## hexagonal GaN (P63mc) with Sn substituting for 6.25% of the N atoms (2.7×10²¹ cm⁻³), periodic array of neutral dopants, at the undoped r2SCAN lattice, no spin-orbit coupling
TASK on r2SCAN geometries results
remark: not checked against measurements
calculated centre of gravity of the lowest majority-spin impurity band in the gap above the valence-band edge: 0.91 eV
calculated bottom of the lowest majority-spin impurity band in the gap, above the valence band edge: 0.25 eV
calculated upper edge of the lowest impurity band for majority spin in the forbidden gap relative to the valence-band top: 1.29 eV
occupation of the lowest in-gap majority-spin impurity band: 100 %
Sn site-projected fraction of the lowest majority-channel impurity band in the gap: 35 %
fraction on the neighbours of Sn of the lowest majority-spin impurity band in the gap: 30 %

## MgZnO2 (Pmc21) with Mo on 12.5% of the Mg sites (2.6×10²¹ cm⁻³), ordered alloy, periodic array of neutral dopants, at the undoped r2SCAN lattice, site symmetry 1, no spin-orbit coupling
r²SCAN results
remark: not checked against measurements; the host is distorted throughout the cell; another form is close in energy, and other methods may prefer it
calculated centre of gravity of the lowest majority-spin impurity band in the gap above the valence-band edge: 1.90 eV
calculated bottom of the lowest majority-spin impurity band in the gap, above the valence band edge: 1.65 eV
calculated upper edge of the lowest impurity band for majority spin in the forbidden gap relative to the valence-band top: 2.14 eV
occupation of the lowest in-gap majority-spin impurity band: 100 %
Mo site-projected fraction of the lowest majority-channel impurity band in the gap: 61 %
fraction on the neighbours of Mo of the lowest majority-spin impurity band in the gap: 18 %

## tungsten-doped GeO2 in the rutile (P42/mnm) structure (W on 6.25% of Ge sites, 2.2×10²¹ W atoms per cm³), periodic array of neutral dopants, at the undoped r2SCAN lattice, site symmetry mmm, no spin-orbit coupling
LAK on r2SCAN geometries results
remark: not checked against measurements; another form is close in energy, and other methods may prefer it
calculated centre of gravity of the lowest majority-spin impurity band in the gap above the valence-band edge: 1.77 eV
calculated bottom of the lowest majority-spin impurity band in the gap, above the valence band edge: 1.66 eV
calculated upper edge of the lowest impurity band for majority spin in the forbidden gap relative to the valence-band top: 1.85 eV
occupation of the lowest in-gap majority-spin impurity band: 100 %
W site-projected fraction of the lowest majority-channel impurity band in the gap: 78 %
fraction on the neighbours of W of the lowest majority-spin impurity band in the gap: 7 %

## heavily vanadium-doped β-Ga2O3 (C2/m) with dopants occupying 8.33% of the gallium sites (3.2×10²¹ atoms/cm³), periodic array of neutral dopants, site beside 6 O, at the undoped r2SCAN lattice, no spin-orbit coupling
LAK on r2SCAN geometries results
remark: not checked against measurements
calculated centre of gravity of the lowest majority-spin impurity band in the gap above the valence-band edge: 1.98 eV
calculated bottom of the lowest majority-spin impurity band in the gap, above the valence band edge: 1.91 eV
calculated upper edge of the lowest impurity band for majority spin in the forbidden gap relative to the valence-band top: 2.03 eV
occupation of the lowest in-gap majority-spin impurity band: 100 %
V site-projected fraction of the lowest majority-channel impurity band in the gap: 87 %
fraction on the neighbours of V of the lowest majority-spin impurity band in the gap: 7 %